Calculated properties

Formula & System & Method & Remark & Result \\
\hline
Lu-doped tetragonal (P42/nmc) ZrO₂ with Lu on 6.25% of cation sites and compensating vacancies on 1.56% of O sites & ε_xx = ε_yy = -2% referred to the polar phase's (111) plane, this phase's own lowest-energy orientation, one SQS realization, Zr₃₀Lu₂O₆₃ & r2SCAN+rVV10 & this method missed its lab check & average clamped static dielectric constant 36.6; out-of-plane static permittivity at fixed strain, fourfold axis about 55° from the film normal 44.7; lowest eigenvalue of the clamped static dielectric tensor 20.2; median principal value of the static relative permittivity tensor, constant strain 35.4; maximum principal value of the clamped static dielectric tensor (constant strain) 54.3 \\
germanium-doped Hf₀.₂₅Zr₀.₇₅O₂, monoclinic P21/c polymorph, 6.25% cation-site doping & σ = 0, single SQS configuration, Zr₂₃Hf₇Ge₂O₆₄ & r2SCAN+rVV10 & - & average clamped static dielectric constant 19.2; lowest eigenvalue of the clamped static dielectric tensor 16.2; median principal value of the static relative permittivity tensor, constant strain 19.7; maximum principal value of the clamped static dielectric tensor (constant strain) 21.7 \\
titanium-doped HfO₂, monoclinic P21/c polymorph, 25% cation-site doping & σ = 0, single SQS configuration, Hf₂₄Ti₈O₆₄ & HSE06 & - & average clamped static dielectric constant 22.4; lowest eigenvalue of the clamped static dielectric tensor 16.6; median principal value of the static relative permittivity tensor, constant strain 21.8; maximum principal value of the clamped static dielectric tensor (constant strain) 28.8 \\
rutile modification of TiO₂ & (100) film at 0% biaxial strain, space group P42/mnm, the ideal rutile cell's axes, single domain at 0 K and fixed strain & LDA & the same calculation in r2SCAN+rVV10 missed its lab check; undoped rutile TiO2 comes out much too soft & mean static dielectric constant ε_0 242; out-of-plane static dielectric constant 195; static k-value in the a direction 195; static permittivity in the b direction 196; static permittivity parallel to the c axis 336 \\
Hf₀.₅Zr₀.₅O₂ in the polar orthorhombic Pca2_1 phase & (011) growth plane, +1% biaxial strain, disorder represented by a single quasi-random Hf₁₆Zr₁₆O₆₄ supercell & r2SCAN & not checked against measurements & average clamped static dielectric constant 24.7; out-of-plane static dielectric constant at fixed strain 26.0; ⟨ε_∞⟩ 4.87; static dielectric tensor component ε_11 at fixed strain, with 1 along the long axis a 21.2; clamped static relative permittivity along b 26.8; polar-axis (c) static dielectric constant, strain-clamped 26.1 \\
perovskite BaTiO3 with 1 Ga for Ti and 1 F for O in 8 formula units & lowest arrangement found, stress-free, space group Cm, pseudocubic axes a ≤ b ≤ c, single domain at 0 K and fixed strain & r2SCAN+rVV10 with PBEsol's Born charges and ε∞ & this method missed its lab check; functionals disagree over twofold along one direction; the cell is polar, so this may be a frozen ferroelectric's response & mean static dielectric constant ε_0 80.5; static k-value in the a direction 107; static permittivity in the b direction 107; static permittivity parallel to the c axis 27.1 \\
polar orthorhombic (Pca21) Hf₀.₇₅Zr₀.₂₅O₂ with La on 6.25% of the cation sites and compensating vacancies on 1.56% of the O sites & σ = 0, single SQS configuration, Hf₂₃Zr₇La₂O₆₃ & r2SCAN & - & average clamped static dielectric constant 23.5; static dielectric tensor component ε_11 at fixed strain, with 1 along the long axis a 20.9; clamped static relative permittivity along b 24.8; polar-axis (c) static dielectric constant, strain-clamped 24.9 \\
polar Pca2₁ phase of Hf₀.₅Zr₀.₅O₂ with 6.25 cat.% Ti & (001) growth plane, +2% biaxial strain, disorder represented by a single quasi-random Hf₁₅Zr₁₅Ti₂O₆₄ supercell & LDA & not checked against measurements & average clamped static dielectric constant 27.3; out-of-plane static dielectric constant at fixed strain 27.6; ⟨ε_∞⟩ 5.45; static dielectric tensor component ε_11 at fixed strain, with 1 along the long axis a 23.0; clamped static relative permittivity along b 31.2; polar-axis (c) static dielectric constant, strain-clamped 27.6 \\
Sr-doped tetragonal (P42/nmc) ZrO₂ with Sr on 3.12% of cation sites and compensating vacancies on 1.56% of O sites & ε_xx = ε_yy = 0% referred to the polar phase's (111) plane, this phase's own lowest-energy orientation, one SQS realization, Zr₃₁SrO₆₃ & LDA & the same calculation in r2SCAN+rVV10 missed its lab check & average clamped static dielectric constant 42.4; out-of-plane static permittivity at fixed strain, fourfold axis about 55° from the film normal 43.0; lowest eigenvalue of the clamped static dielectric tensor 23.3; median principal value of the static relative permittivity tensor, constant strain 47.9; maximum principal value of the clamped static dielectric tensor (constant strain) 55.9 \\
Al/W co-substituted Pca2₁ ZrO₂ (Al on 6.25% of cation sites, W on 3.12% of cation sites) & σ = 0, single SQS configuration, Zr₂₉Al₂WO₆₄ & LDA & - & average clamped static dielectric constant 25.7; static dielectric tensor component ε_11 at fixed strain, with 1 along the long axis a 20.7; clamped static relative permittivity along b 27.8; polar-axis (c) static dielectric constant, strain-clamped 28.6 \\
perovskite CaTiO₃ with 1 N and 1 F both substituting for O per 8 formula units & lowest-energy configuration found, zero stress, space group P1, pseudocubic axes a ≤ b ≤ c, single-domain response at 0 K and constant strain & LDA & the same calculation in r2SCAN+rVV10 missed its lab check; functionals disagree on how polar it is; r2SCAN+rVV10 overestimates undoped CaTiO3's permittivity & mean static dielectric constant ε_0 202; static k-value in the a direction 92.9; static permittivity in the b direction 116; static permittivity parallel to the c axis 396 \\
Lu-doped tetragonal (P42/nmc) HfO₂ with Lu on 18.8% of cation sites and compensating vacancies on 4.69% of O sites & σ = 0, single SQS configuration, Hf₂₆Lu₆O₆₁ & HSE06 & the same calculation in r2SCAN+rVV10 missed its lab check; the tetragonal cell is distorted, and is tetragonal only on average; nearer to cubic than to tetragonal & average clamped static dielectric constant 26.8; lowest eigenvalue of the clamped static dielectric tensor 23.6; median principal value of the static relative permittivity tensor, constant strain 28.0; maximum principal value of the clamped static dielectric tensor (constant strain) 28.8 \\
Pca2_1 HfO₂:Ce (12.5% of cation sites) with the dopants placed in successive adjacent cation planes perpendicular to the polar phase's c axis & Hf₂₈Ce₄O₆₄ cell at its equilibrium lattice parameters & HSE06 & - & average clamped static dielectric constant 23.5; static dielectric tensor component ε_11 at fixed strain, with 1 along the long axis a 20.5; clamped static relative permittivity along b 24.7; polar-axis (c) static dielectric constant, strain-clamped 25.3 \\
Si:HfO₂, tetragonal P42/nmc, 6.25% cation-site substitution with 1.56% O-site vacancies that are not charge-compensated & σ = 0, single SQS configuration, Hf₃₀Si₂O₆₃ & PBEsol & the same calculation in r2SCAN+rVV10 missed its lab check; the tetragonal cell is distorted, and is tetragonal only on average & average clamped static dielectric constant 43.1; lowest eigenvalue of the clamped static dielectric tensor 20.5; median principal value of the static relative permittivity tensor, constant strain 43.3; maximum principal value of the clamped static dielectric tensor (constant strain) 65.6 \\
(Nd + F)-doped rutile TiO₂ (8-f.u. cell, 1 Ti replaced with Nd, 1 O replaced with F) & configuration: lowest energy found, geometry: stress-free, space group: P1, axes: ideal rutile with a ≤ b, single domain, 0 K, fixed strain & PBEsol & the same calculation in r2SCAN+rVV10 missed its lab check; the rutile cell is partly reconstructed; the cell is polar, so this may be a frozen ferroelectric's response; undoped rutile TiO2 comes out much too soft & mean static dielectric constant ε_0 38.3; static k-value in the a direction 33.6; static permittivity in the b direction 33.8; static permittivity parallel to the c axis 47.4 \\
P21/c ZrO₂ with 6.25% of the cations replaced by Ba, charge-balanced by O vacancies at 3.12% site concentration & ε_xx = ε_yy = +2% referred to the polar phase's (001) plane, this phase's own lowest-energy orientation, one SQS realization, Zr₃₀Ba₂O₆₂ & LDA & not checked against measurements & average clamped static dielectric constant 19.6; out-of-plane static dielectric constant at constant strain, long and twofold axes lying in the film plane 21.8; ⟨ε_∞⟩ 5.21; lowest eigenvalue of the clamped static dielectric tensor 16.7; median principal value of the static relative permittivity tensor, constant strain 20.2; maximum principal value of the clamped static dielectric tensor (constant strain) 21.8 \\
perovskite SrTiO₃/SrZrO₃ (111) superlattice & repeat unit of 3 + 1 cation layers, cell fully relaxed in P1̄, pseudocubic a, b, c from shortest to longest, fixed-cell monodomain response at 0 K & r2SCAN+rVV10 with PBEsol's Born charges and ε∞ & this method missed its lab check; omits the quantum motion that keeps real SrTiO3 non-polar & mean static dielectric constant ε_0 258; total (electronic + ionic) out-of-plane dielectric constant 139; static k-value in the a direction 233; static permittivity in the b direction 302; static permittivity parallel to the c axis 238 \\
rutile TiO₂ with 2 Nd_Ti and 1 V_O per 12-f.u. cell & configuration: lowest energy found, geometry: stress-free, space group: P1, axes: ideal rutile with a ≤ b, single domain, 0 K, fixed strain & r2SCAN+rVV10 with PBEsol's Born charges and ε∞ & this method missed its lab check; the rutile cell is partly reconstructed; the rutile cell can't hold a distortion that may lower it; the cell is polar, so this may be a frozen ferroelectric's response; undoped rutile TiO2 comes out much too soft & mean static dielectric constant ε_0 45.6; static k-value in the a direction 49.6; static permittivity in the b direction 53.6; static permittivity parallel to the c axis 33.6 \\
dual cation-doped m-Hf₀.₅Zr₀.₅O₂ (P21/c) with Y on 3.12% and Ga on 3.12% of cation sites and charge-compensating vacancies on 1.56% of O sites & σ = 0, single SQS configuration, Hf₁₅Zr₁₅YGaO₆₃ & LDA & - & average clamped static dielectric constant 18.5; lowest eigenvalue of the clamped static dielectric tensor 15.7; median principal value of the static relative permittivity tensor, constant strain 19.3; maximum principal value of the clamped static dielectric tensor (constant strain) 20.5 \\
Ge:ZrO₂, tetragonal P42/nmc, 3.12% cation-site substitution with 3.12% O-site vacancies that are not charge-compensated & σ = 0, single SQS configuration, Zr₃₁GeO₆₂ & r2SCAN & the same calculation in r2SCAN+rVV10 missed its lab check & average clamped static dielectric constant 49.1; lowest eigenvalue of the clamped static dielectric tensor 20.0; median principal value of the static relative permittivity tensor, constant strain 61.3; maximum principal value of the clamped static dielectric tensor (constant strain) 65.9 \\
cerium-doped ZrO₂, monoclinic P21/c polymorph, 6.25% cation-site doping & σ = 0, single SQS configuration, Zr₃₀Ce₂O₆₄ & PBEsol & - & average clamped static dielectric constant 21.5; lowest eigenvalue of the clamped static dielectric tensor 17.9; median principal value of the static relative permittivity tensor, constant strain 22.2; maximum principal value of the clamped static dielectric tensor (constant strain) 24.3 \\
RP-structured Sr₃Ti₂O₇ & (001) film at -2% biaxial strain, space group Ccce, the ideal Ruddlesden-Popper cell's axes a ≤ b, single domain at 0 K and fixed strain & LDA & the same calculation in r2SCAN+rVV10 missed its lab check & mean static dielectric constant ε_0 53.0; out-of-plane static dielectric constant 31.8; static k-value in the a direction 63.5; static permittivity in the b direction 63.5; static permittivity parallel to the c axis 31.8 \\
polar orthorhombic (Pca21) Hf₀.₇₅Zr₀.₂₅O₂ with Ga on 6.25% of the cation sites and compensating vacancies on 1.56% of the O sites & σ = 0, single SQS configuration, Hf₂₃Zr₇Ga₂O₆₃ & r2SCAN+rVV10 & - & average clamped static dielectric constant 23.1; static dielectric tensor component ε_11 at fixed strain, with 1 along the long axis a 19.5; clamped static relative permittivity along b 23.8; polar-axis (c) static dielectric constant, strain-clamped 25.9 \\
6.25 cat.% Gd + 3.12 cat.% Si co-doped tetragonal ZrO₂ (P42/nmc) with compensating O vacancies on 1.56% of O sites & σ = 0, single SQS configuration, Zr₂₉Gd₂SiO₆₃ & LDA & the same calculation in r2SCAN+rVV10 missed its lab check & average clamped static dielectric constant 32.5; lowest eigenvalue of the clamped static dielectric tensor 23.9; median principal value of the static relative permittivity tensor, constant strain 35.5; maximum principal value of the clamped static dielectric tensor (constant strain) 38.1 \\
Al-Nb co-doped m-Hf₀.₅Zr₀.₅O₂ (P21/c), 12.5 cat% Al and 12.5 cat% Nb & σ = 0, single SQS configuration, Hf₁₂Zr₁₂Al₄Nb₄O₆₄ & r2SCAN+rVV10 & - & average clamped static dielectric constant 20.1; lowest eigenvalue of the clamped static dielectric tensor 16.7; median principal value of the static relative permittivity tensor, constant strain 21.0; maximum principal value of the clamped static dielectric tensor (constant strain) 22.7 \\
monoclinic (P21/c) ZrO2 with La on 12.5% of the cation sites and compensating vacancies on 3.12% of the O sites, with the dopants filling adjacent cation planes in turn, normal to the polar phase's a axis & Zr₂₈La₄O₆₂ cell at its equilibrium lattice parameters & r2SCAN & - & average clamped static dielectric constant 22.1; lowest eigenvalue of the clamped static dielectric tensor 18.3; median principal value of the static relative permittivity tensor, constant strain 23.0; maximum principal value of the clamped static dielectric tensor (constant strain) 24.9 \\
monoclinic (P21/c) Hf0.5Zr0.5O2 with La on 12.5% of the cation sites and compensating vacancies on 3.12% of the O sites & stress-free, one quasi-random Hf14Zr14La4O62 cell & LDA & - & average clamped static dielectric constant 19.4; lowest eigenvalue of the clamped static dielectric tensor 16.7; median principal value of the static relative permittivity tensor, constant strain 19.9; maximum principal value of the clamped static dielectric tensor (constant strain) 21.5 \\
scandium and tantalum co-doped tetragonal-phase HfO₂ (P42/nmc), at 12.5% and 12.5% of cation sites, respectively & σ = 0, single SQS configuration, Hf₂₄Sc₄Ta₄O₆₄ & r2SCAN+rVV10 & this method missed its lab check; the tetragonal cell is distorted, and is tetragonal only on average & average clamped static dielectric constant 37.1; lowest eigenvalue of the clamped static dielectric tensor 18.3; median principal value of the static relative permittivity tensor, constant strain 37.5; maximum principal value of the clamped static dielectric tensor (constant strain) 55.6 \\
lanthanum and molybdenum co-doped tetragonal-phase HfO₂ (P42/nmc), at 6.25% and 3.12% of cation sites, respectively & σ = 0, single SQS configuration, Hf₂₉La₂MoO₆₄ & HSE06 & the same calculation in r2SCAN+rVV10 missed its lab check; the tetragonal cell is distorted, and is tetragonal only on average & average clamped static dielectric constant 34.6; lowest eigenvalue of the clamped static dielectric tensor 21.6; median principal value of the static relative permittivity tensor, constant strain 34.1; maximum principal value of the clamped static dielectric tensor (constant strain) 48.1 \\
polar orthorhombic (Pca21) HfO2 with Ce on 6.25% of the cation sites & (001) film at 0% biaxial strain, one quasi-random Hf30Ce2O64 cell & r2SCAN & not checked against measurements & average clamped static dielectric constant 22.9; out-of-plane static dielectric constant at fixed strain 23.6; ⟨ε_∞⟩ 4.86; static dielectric tensor component ε_11 at fixed strain, with 1 along the long axis a 20.2; clamped static relative permittivity along b 24.8; polar-axis (c) static dielectric constant, strain-clamped 23.6 \\
rutile TiO₂ with 2 Al_Ti and 1 V_O per 16-f.u. cell & lowest-energy arrangement identified, coherent (110) epitaxial film on RuO₂, Cm, a ≤ b in the ideal rutile setting, single-domain constant-strain response at 0 K & r2SCAN+rVV10 with PBEsol's Born charges and ε∞ & this method missed its lab check; the rutile cell can't hold a distortion that may lower it; for one orientation of the dopants; the cell is polar, so this may be a frozen ferroelectric's response; undoped rutile TiO2 comes out much too soft & mean static dielectric constant ε_0 68.9; out-of-plane static dielectric constant 63.8; static k-value in the a direction 64.3; static permittivity in the b direction 64.3; static permittivity parallel to the c axis 78.1 \\
Ge:Hf₀.₅Zr₀.₅O₂, tetragonal P42/nmc, 6.25% cation-site substitution with 3.12% O-site vacancies that are not charge-compensated & σ = 0, single SQS configuration, Hf₁₅Zr₁₅Ge₂O₆₂ & LDA & the same calculation in r2SCAN+rVV10 missed its lab check; the cell is held, and may deform if free & average clamped static dielectric constant 37.8; lowest eigenvalue of the clamped static dielectric tensor 21.1; median principal value of the static relative permittivity tensor, constant strain 42.6; maximum principal value of the clamped static dielectric tensor (constant strain) 49.7 \\